First-principles data

1. orthorhombic Sr2MgGa7 (C222, no. 21): HSE12s (remark: doubtful: the cell and its end members may not have kept one structure) formation energy referenced to the I4/mmm phases of SrGa4 and SrMg4 -41.33 meV atom⁻¹